trigonal TaTi2C3 in No. 164, at the lattice parameters of ZrTi2C3; r2SCAN meta-GGA; ρλ along the c-axis: 12.12 10⁻¹⁶ Ω m²